{"formula": "Ba4O3", "sg": "R-3m, No. 166", "xc": "r2SCAN", "theoretical density [g/cm3]": 5.40, "E_coh [eV per atom]": 4.70, "density of states at the Fermi level [per eV per atom]": 0.402}